Crystal & Symmetry & Case & Functional & Remark & Result \\
\hline
rhombohedral ordered Mg$_{0.5}$Zn$_{0.5}$O & No. 160 & -1.6% equibiaxial strain in (0001) & DFT (PBE) & - & strain energy per atom 5.144 meV/atom; mean in-plane stress σ$_{∥}$ (positive = tensile) -4.077 GPa \\
trigonal SnSi$_{2}$Ge$_{3}$ & No. 156 & under uniaxial strain of +1.6% in the [1-100] direction & GFN1-xTB (tight binding) & - & strain energy per atom 1.652 meV/atom; uniaxial stress (tension positive) 1.321 GPa \\
tetragonal Co$_{3}$Cu & No. 139 & -0.8% equibiaxial strain in (110) & MEAM (force field) & - & strain energy per atom 1.531 meV/atom; mean in-plane stress σ$_{∥}$ (positive = tensile) -2.702 GPa \\
orthorhombic ordered W$_{0.25}$Mo$_{0.75}$Te$_{2}$ & No. 44 & uniaxial [001] strain of +3.6%, laterally clamped & rev-vdW-DF2 & doubtful & strain energy per atom 11.78 meV/atom \\
trigonal HfZr$_{2}$S$_{6}$ & No. 164 & -4.5% equibiaxial strain in (0001) & PET-OMat-S+D3(BJ) (machine-learned potential) & - & strain energy per atom 35.76 meV/atom; mean in-plane stress σ$_{∥}$ (positive = tensile) -2.869 GPa \\
La2Pt3Pd3 & P-4m2 & -2% biaxial strain in the (100) plane & PET-OMAD-S (machine-learned potential) & - & strain energy per atom 12.90 meV/atom; mean in-plane stress σ$_{∥}$ (positive = tensile) -6.050 GPa \\
anti-CdCl2-type Cs2O & R-3m & -0.75% biaxial strain in the (0001) plane & PET-MAD-S 1.6 (machine-learned potential) & doubtful: it relaxed to a cell whose proportions differ from the given one's by over 8% & strain energy per atom 0.182 meV/atom; mean in-plane stress σ$_{∥}$ (positive = tensile) -0.111 GPa \\
monoclinic AuTeI & No. 14 & +1.5% equibiaxial strain in (010) & revPBE+D3(BJ) & doubtful: it includes the strain energy of another functional's geometry & strain energy per atom 3.267 meV/atom \\
rhombohedral TiNbRu$_{4}$Al$_{2}$ & No. 166 & +1% equibiaxial strain in (0001) & PET-OMat-S (machine-learned potential) & - & strain energy per atom 3.160 meV/atom; mean in-plane stress σ$_{∥}$ (positive = tensile) 3.466 GPa \\
cubic Sr$_{2}$TiSnO$_{6}$ & No. 225 & under uniaxial strain of +3% in the [110] direction & PET-OMat-S (machine-learned potential) & - & strain energy per atom 7.948 meV/atom; uniaxial stress (tension positive) 6.451 GPa \\
YInAl2O6 & R32 & -2% biaxial strain in the (0001) plane & DFT (PBE) & - & strain energy per atom 12.88 meV/atom; mean in-plane stress σ$_{∥}$ (positive = tensile) -10.06 GPa \\
wurtzite cadmium selenide & No. 186 & under uniaxial strain of +3% in the [0001] direction & optB88-vdW & - & strain energy per atom 4.730 meV/atom; uniaxial stress (tension positive) 1.668 GPa \\
HfTiI8 & P2 & -1% uniaxial strain along [010] & PBE+D3(BJ) & - & strain energy per atom 0.274 meV/atom; uniaxial stress (tension positive) -0.194 GPa \\
Bi₂SSeTe & R3m, no. 160 & +1% (0001) biaxial strain & PBE+D3(BJ) & - & strain energy per atom 1.409 meV/atom; mean in-plane stress σ$_{∥}$ (positive = tensile) 0.787 GPa \\
tetragonal Ba$_{2}$TiSnO$_{6}$ & No. 123 & +0.5% equibiaxial strain in (001) & CHGNet 0.3.0+D3(BJ) (machine-learned potential) & - & strain energy per atom 0.592 meV/atom; mean in-plane stress σ$_{∥}$ (positive = tensile) 1.366 GPa \\
rock salt calcium sulfide & - & sheared by +2.25% between the [110] and [001] axes & DFT (PBE) & - & strain energy per atom 1.234 meV/atom; shear stress σ$_{s}$ 0.751 GPa \\